GGA-PBEsol gives the (110) monoclinic Pd5V2 surface [C2/c] (slab thickness = 8.7 Å) a net magnetic moment μ of 0.19 μB/atom.
r2SCAN meta-GGA gives orthorhombic Sn2Cu2La3 [Immm] a net magnetic moment μ of 0.12 μB/atom.